DFT results

tetragonal InSrN (space group P4/nmm)
functional: DFT-PBEsol
electronic density of states near the Fermi level (within about 0.4 eV): 0.166 states/eV per atom

rhombohedral In3Te (space group R-3m)
functional: hybrid DFT (HSE06)
electronic density of states near the Fermi level (within about 0.2 eV): 0.342 states/eV per atom
mean Fermi velocity ⟨vF⟩: 10.70 10⁵ m/s

tetragonal B2PSb (space group P-4m2)
functional: DFT-PBEsol
min. optical phonon freq. at Γ (imag. as negative): 203.0 cm⁻¹
average lattice thermal conductivity at room temperature: 194.7 W m-1 K-1
κL (⊥ c, 300 K): 221.1 W m-1 K-1
lattice thermal conductivity parallel to c (300 K): 141.8 W m-1 K-1
orientation-averaged phonon thermal conductivity at room temperature for isotopically pure material: 256.6 W m-1 K-1

TaVCu6Zn4 (space group I4/mmm), at 20 GPa
functional: SOGGA
atomic volume: 11 Å³ per atom